First-principles data

In₃GaN₄ [P-4m2, no. 115]; HSEsol; theoretical Eg 0.86 eV